* SrFeInO4 (No. 160): r2SCAN+U E_f -2.10 eV per atom
* Rb3NiS3 (C2/m): r2SCAN calculated energy band gap 0.90 eV
* β-MnO2 (No. 136): r2SCAN+rVV10 mass density 5.29 g/cm3, cohesive energy Ec 5.13 eV per atom; vs lab value: density = 4.9 g/cm³ (polianite), cohesive energy = 4.4716 eV per atom (tetragonal, 0 K)
* La2CrO2Br4 (No. 2): r2SCAN+U average volume per atom 27.3 A^3/atom
* Li3ZrPd4 (No. 229): r2SCAN net spin moment 0.00 Bohr magnetons per atom
* CuGaSi2As4 (No. 31): r2SCAN average volume per atom 21.0 A^3/atom
* Hg2Si2O5 (C2): r2SCANh average volume per atom 17.3 A^3/atom
* Li2MgTiO4 (No. 119): G0W0 from HSE06 minimum direct G0W0 band gap (HSE06 starting point) 4.55 eV, minimum direct gap minus fundamental gap (G0W0 on HSE06) 0.07 eV
* RbTlBr3 (No. 11): r2SCAN+rVV10 net spin moment 0.00 Bohr magnetons per atom
* K2CuCrF6 (No. 225): r2SCAN+rVV10 mass density 3.84 g/cm3, E_hull (compound itself excluded from the hull) 44 meV atom⁻¹, cohesive energy Ec 4.29 eV per atom
* Li7Ce2Co2 (No. 65): r2SCAN E_f 0.01 eV per atom
* Sr2OI3 (I4/m): HSE06 calculated energy band gap 0.00 eV